Calculations on the cobalt interstitial in HfO2 [Pca21] with DD-RSH-CAM (remark: a lower state may be missing; less sure for a partly filled d or f shell; this method missed its lab check) yield a (2+/3+) defect level above the top of the valence band of 1.19 eV, a (2+/3+) defect level below the bottom of the conduction band of 5.92 eV, a (+/2+) defect level above the top of the valence band of 4.41 eV, a (+/2+) defect level below the bottom of the conduction band of 2.69 eV, a (0/+) defect level above the top of the valence band of 5.54 eV and a (0/+) defect level below the bottom of the conduction band of 1.56 eV.